Calculated properties

When tetragonal LaRu4P4 (No. 123) is calculated with r2SCAN, the distance between nearest phosphorus atoms is 2.24 Å, the minimum ruthenium–phosphorus bond distance d_min is 2.29 Å and the minimum lanthanum–phosphorus bond distance d_min is 3.28 Å.

We ran r2SCAN on monoclinic RbK2AgF6 (No. 14) and found that its onset of opposite-spin states below the top of the valence band is 1.00 eV and its conduction band edge splitting ΔE_c between spin channels is 4.28 eV.

When tetragonal Ni4Pt (No. 87) is calculated with r2SCAN, the Ni magnetic moment is 0.86 μ_B and the Pt magnetic moment is 0.39 μ_B.

When tetragonal La2PtO2 (No. 139) is calculated with r2SCAN, the absolute value of the nuclear quadrupole coupling constant of oxygen is 0.485 MHz and the O NQR frequency ν_NQR (highest line) is 0.145 MHz.